DFT results

At the DFT (r2SCAN) level, BaCuSF (P4/nmm) shows a rigidity modulus of 31 GPa and a modulus of elasticity in tension of 80 GPa.

At the r2SCAN+rVV10 level, Ca3LaCu3O6Cl2 (I4mm) shows a rigidity modulus of 50 GPa and a modulus of elasticity in tension of 129 GPa.

At the DFT (r2SCAN) level, manganese rhodium antimonide (Mn2Rh2Sb) (P-4m2) shows a rigidity modulus of 38 GPa and a modulus of elasticity in tension of 104 GPa.

According to DFT (r2SCAN), intermetallic Nb3Bi (P4/nmm) has a rigidity modulus of 23 GPa and a modulus of elasticity in tension of 61 GPa.

At the DFT (r2SCAN) level, aluminum tungsten nitride (Al3W8N16) (R-3m) shows a rigidity modulus of 227 GPa and a modulus of elasticity in tension of 552 GPa.

At the DFT (r2SCAN) level, MgPt5Si (P4/mmm) shows a rigidity modulus of 85 GPa and a modulus of elasticity in tension of 225 GPa.

According to DFT (r2SCAN), hafnium zirconium nitride (Hf6Zr3N) (Cmc2_1) has a rigidity modulus of 67 GPa and a modulus of elasticity in tension of 169 GPa.

According to DFT (r2SCAN), Ca6Te2O13 (P1) has a rigidity modulus of 50 GPa and a modulus of elasticity in tension of 128 GPa.

At the r2SCAN+D4 level, CdGe2I2Br4 (P-3m1) shows a rigidity modulus of 9 GPa and a modulus of elasticity in tension of 23 GPa.

At the DFT (r2SCAN) level, ThPa3V5Si3O28 (P1) shows a rigidity modulus of 25 GPa and a modulus of elasticity in tension of 68 GPa.

According to r2SCAN+rVV10, BaCo3O6 (Cmcm) has a rigidity modulus of 58 GPa and a modulus of elasticity in tension of 150 GPa.

According to DFT (r2SCAN), intermetallic Pt3Tl2Ga (P6/mmm) has a rigidity modulus of 41 GPa and a modulus of elasticity in tension of 109 GPa.